First-principles data

CH$_3$O/Ru(10$\bar{1}$5) with 1.8 preadsorbed C6H5C2H5 per nm², 1.69 nm² cell, PhEt: ethylbenzene / rev-vdW-DF2 (remark: this method missed its lab check on clean surfaces; the clean surface's cell may differ in width) / ΔE$_{ads}$ relative to the clean surface (positive = weaker adsorption) 0.12 eV
an extra Ir atom in amorphous SiOₓ with x = 1.5, charge +2, Fermi level at mid-gap, mean over cells' lowest sites / r²SCAN+rVV10 on r²SCAN geometries (remark: not checked against measurements; the glass is a bond-switching model; the glass settled further in some cells) / E$_{sol}$ vs. bulk Ir 4.19 eV / solution energy relative to a free Ir atom -3.38 eV
reaction Mo(acac)3* → Mo(acac)2* + acac* on Mo(110) precovered with 3.4 C$_2$H$_5$ per nm², 1.75 nm² cell, acac: acetylacetonate / harmonic transition-state theory on r²SCAN+rVV10//rev-vdW-DF2 (remark: the same calculation in rev-vdW-DF2 missed its lab check on clean surfaces' barriers; may be too fast, as any rise to the separated fragments isn't counted) / log10 k$_f$(200 °C) in s⁻¹ 10.8 / log10 k$_f$(300 °C) in s⁻¹ 11.5 / log10 k$_f$(400 °C) in s⁻¹ 12.0 / log10 of the reactive sticking probability at 300 °C, assuming no blocking by the layer 0.0
gas-phase reaction LaCp2(OSiMe3) → LaCp2 + OSiMe3 / a collision-limit estimate on PBE0-D3(BJ) (remark: not checked against measurements) / log10 k$_∞$ (s⁻¹), upper bound, 200 °C -38.6 / log10 k$_∞$ (s⁻¹), upper bound, 300 °C -28.5 / log10 k$_∞$ (s⁻¹), upper bound, 400 °C -21.3
zinc-blende ZnSe, aluminum–lithium complex (Al$_\text{Zn}$–Li$_\text{Zn}$), charge 0, Cs symmetry, local vibrational mode: the 2nd highest of 6 / r2SCAN meta-GGA / harmonic isotope shift for ⁷Li → ⁶Li substitution at the defect Li site 29.5 cm-1
gaseous VI4, name: vanadium tetraiodide / binary-encounter-Bethe (BEB) theory on G0W0 levels//ωB97X-D3(BJ) (remark: not checked against measurements) / peak electron-impact total ionization cross section (TICS) 25.6 Å² / electron ionization (EI) cross-section peak energy 56 eV
elementary step SiH$_3$CH$_3$* → SiH$_2$CH$_3$* + H* on NiSi(111) (Ni/Si termination) precovered with 1.9 ethylcyclopentadienyl (EtCp) per nm², 1.54 nm² cell / harmonic transition-state theory on r²SCAN+rVV10//rev-vdW-DF2 (remark: the same calculation in rev-vdW-DF2 missed its lab check on clean surfaces' barriers; any barrier to entering the layer is left out; no saddle was found on the path) / log10 of the reactive sticking probability at 300 °C, assuming no blocking by the layer -0.1
an O vacancy with added N near the interface of amorphous SiO2 on amorphous InGaZnO4, 1.2 Å into the amorphous InGaZnO4 from interface 2 / TASK (remark: one site in one model; the glass itself may hold the carrier; the defect moves or rebonds away from this site; includes a wider rearrangement of the stack; an unsure charge correction; the same calculation in HSE06 missed its lab check) / ε(+5/+4) − E$_{VBM}$, a-InGaZnO$_4$ 0.61 eV
fluorine incorporated in place of oxygen in an amorphous oxide of In, Ga and Zn in the atomic ratio 1:3:6, at an O site originally bonded to Ga at 1.83 Å, Zn at 1.94 Å, Zn at 1.94 Å, Zn at 2.40 Å, Fermi level at the conduction band minimum, against ½F2 and ½O2 / HSE06 (relaxed in HSE06) (remark: a learned potential made the glass; not checked against measurements; one site in one model) / formation energy of the defect in the +1 charge state -0.52 eV
tetragonal AlInP$_2$ in P$\bar{4}$m2, #115, interstitial chlorine (Cl$_\text{i}$), with the pure elements as reservoirs / HSE06 hybrid DFT (remark: a lower state may be missing; not checked against measurements) / defect formation energy at mid-gap 1.58 eV / lowest-formation-energy charge state at midgap 1 e / charge-state +1 formation energy (E$_F$ at the VB maximum) 0.45 eV / charge-state 0 formation energy (E$_F$ at the VB maximum) 1.73 eV / charge-state -1 formation energy (E$_F$ at the VB maximum) 3.09 eV
amorphous In-Ga-Zn oxide (In:Ga:Zn = 4:1:1), In atom (bonded to 5 O; to 6 O without the defect; 2.67 Å from the defect) at an O vacancy with one H 3.6 Å away (charge -1; as H on metal; the missing O was bonded to 2 In, 1 Ga and 1 Zn; the metals nearest to the vacant site are Zn at 1.8 Å, In at 1.8 Å, Zn at 2.5 Å, In at 2.7 Å and In at 3.5 Å) / r2SCAN meta-GGA (remark: not checked against measurements; a learned potential made the glass; it may ionize in a larger cell; metals trap two of the electrons, and in HSE06 such forms are almost never as stable as charge +1; without the cell's charged background, about 0.2 eV higher per unit of positive charge; with the core hole its sign may differ) / In 1s binding energy shift in the initial-state approximation, relative to the In mean in the pristine film -0.01 eV / initial-state In 1s core-level shift (CLS) from the same atom's binding energy in the pristine structure -0.15 eV
α-cristobalite SiO2(101) with 4.9 single silanols per nm², band of the Si-O stretch of OH bonded to Ru and Si (one mode per cell) at the reacting site after the step O-Ru(C5H5)* + H2O → O-Ru(OH)* + CpH (earlier: RuCp2 binds at O-H and loses Cp as CpH), 1.6 nm² cell / DFT (PBEsol) (remark: not checked against measurements; the product may have lower forms) / out-of-plane IR intensity per cell 3.2 km/mol
Si–N bond scission by N(CH$_3$)$_4$⁺/OH⁻ in water for the SiH(OH)$_2$-NHSiH$_3$ cluster model of silicon nitride, 3 further explicit waters, etchant at 1 mol/L, its parts already together, associative path / ωB97M-V/SMD//B3LYP-D4 (remark: this method missed its lab check; ωB97M-V's Si-N barriers are far below those from measured etch rates) / activation free energy at 25 °C (largest rise from the reactants or any earlier minimum) 61.2 kJ mol⁻¹ / log10(k$_{Eyring}$/s⁻¹) per bond at 25 °C with 1 mol/L pre-associated etchant 2.1
SiO$_2$ on the polar planes of GaN, O atom (bonded to 1 Si at 1.54 Å and 1 Ga at 1.85 Å with an angle of 155°; 2.6 Å from the defect's centre; 1.0 Å into the amorphous SiO2 from the interface at the Ga face (0001) of GaN) at an O vacancy (charge +2; 0.7 Å into the amorphous SiO2 from the interface at the Ga face (0001) of GaN) in a stack / r²SCAN ΔSCF on HSE06 geometries (remark: atoms' shifts narrowly missed their lab check; one small model of the interface) / defect-induced shift in the O 1s binding energy of the same atom 2.30 eV
gas-phase reaction CoCp2 + Si(OCH3)(OSiH3)3 → Co(CH3O)Cp + Si(OSiH3)3(cyclo[CHCHCHCHCH]), second reactant: a molecular model of a methoxy group; surface modeled: silica / ωB97M-V//ωB97X-D3(BJ) (remark: another of the model's groups binds in the highest saddle, which may lie too low) / Eckart-barrier tunnelling coefficient for the highest transition state on the quartet path at 100 °C 1 / Eckart-barrier tunnelling coefficient for the highest transition state on the quartet path at 200 °C 1 / Eckart-barrier tunnelling coefficient for the highest transition state on the quartet path at 300 °C 1 / Eckart-barrier tunnelling coefficient for the highest transition state on the quartet path at 400 °C 1
second transition state in the aqueous oxidation of the Si-Si bond of Si(OH)F-Si on an edge of a ten-atom cage cut from silicon and capped with H, as on a (100) face (a cluster model of silicon) by H2SO5, 3 further explicit waters, etchant at 1 mol/L, its parts already together, multistep oxidation; at this point: Si-O forms, Si-Si breaks, O-O breaks and H transfer / B3LYP-D4/C-PCM / Si(central)–Si(leaving) bond length 2.418 angstrom / imaginary-mode frequency ν$_i$ (magnitude) 391 cm-1
amorphous ternary oxide containing indium and zinc in a mole ratio of 1 to 2, O atom (bonded to 2 In and 1 Zn; to 2 In and 2 Zn without the defect; 2.85 Å from the defect) at interstitial H (charge -1; as H on metal; nearest metals Zn at 1.8 Å, In at 1.9 Å, In at 2.3 Å, Zn at 2.8 Å and Zn at 3.2 Å) / LAK on r²SCAN geometries (remark: such values missed their lab check; a learned potential made the glass; usually not the lowest form at this charge; includes a lasting rearrangement of the glass) / C_Q(¹⁷O) 3.80 MHz
HfZrO4 in Pc, Y on Zr's site next to a vacancy of O, polar orthorhombic phase, Hf and Zr in alternate (001) planes, charge +2, spin 1/2, on the O site with 1 Hf and 2 Zr at a mean 2.11 Å, about C1 symmetry, nucleus: Hf with 7 O at 2.05 to 2.22 Å, 2.14 Å from the atom with the most spin / r²SCAN on HSE06 geometries / spin-up minus spin-down electron count in the atom's Voronoi cell -0.017 electrons
bare Cu(100), ordered monolayer of the phosphonic acid C12H24F3O3P (R-PO(OH)2 → RPO3H* + ½ H2, R = 12,12,12-trifluorododecyl), 4.51 molecules per nm², 2 per cell / r²SCAN+rVV10 on rev-vdW-DF2 geometries (remark: this kind of calculation missed its lab check; such changes were mostly too negative) / work function difference (coated minus uncoated) 0.67 eV
monoclinic Al$_3$N$_4$Y in Cm, #8, niobium atom occupying an aluminum lattice site (Nb$_\text{Al}$), an ordered alloy, on the 2a site with 4 N neighbours at a mean 1.95 Å / G0W0 from r²SCAN + r²SCAN relaxation energies (remark: less sure for a partly filled d or f shell; the host's gap may be too narrow; not converged with the cell's size; not checked against measurements) / (2+/1+) thermodynamic transition level above the valence band edge 2.54 eV
splitting of the silicon–hydrogen bond of SiH(SiH$_3$)F–H (a cluster mimicking silicon) by the F⁻ anion in water, 3 further explicit waters, etchant at 1 mol/L, associative path / LC-ωPBE-D3(BJ)/SMD//B3LYP-D4 (remark: this method missed its lab check; no saddle was found, so a constrained structure stands in for it) / Gibbs free energy change at 25 °C from the separated reactants to transition state 1 (Si-F bond-forming step) 31.1 kJ mol⁻¹
dimerized (100) face of Si$_{0.5}$Ge$_{0.5}$, each dimer carrying OH on its silicon atom and H on its germanium atom, with the OH groups zigzagging from side to side along the row, O atom (in O3Ru; bonded to Ru, and to Si of the surface) of reacted RuO4 (split into O2Ru (on Ge and Si), O (on Si) and O (on Ge and Si)), coverage 0.82 per nm² / r²SCAN on r²SCAN+rVV10 geometries (remark: one random arrangement of the alloy; other products may be lower) / Q$_{Bader}$ of O (ground state) -1.31 e
an N vacancy near the interface of HfO2 on GaN(0001), 6.2 Å into the GaN from interface 2, the N face, (000-1), of GaN against HfO2, at a site bonded to 4 Ga / HISS (remark: one site in one model; the same calculation in HSE06 missed its lab check) / thermodynamic charge-state transition energy (+3/+1) from the valence band top of GaN 1.02 eV / thermodynamic charge-state transition energy (+1/0) from the valence band top of GaN 3.62 eV / thermodynamic charge-state transition energy (0/-1) from the valence band top of GaN 3.61 eV
rutile TiO2 in P42/mnm, Mg on Ti's site next to a vacancy of O, charge +1, spin 1/2, about C1 symmetry, nucleus: Ti with 6 O at 1.86 to 2.04 Å, 4.51 Å from the atom with the most spin / HSE06 hybrid DFT (remark: this charge is never the stable one) / isotropic part of the ⁴⁷Ti hyperfine tensor -0.30 MHz / A$_{dip}$(⁴⁷Ti) (A∥ = A$_{iso}$ + 2A_dip) -0.11 MHz / C$_Q$(⁴⁷Ti) -22.4 MHz / electric field gradient asymmetry parameter 0.22 / spin-up minus spin-down electron count in the atom's Voronoi cell 0.001 electrons / d contribution to the site's PAW-sphere spin magnetisation 0.001 electrons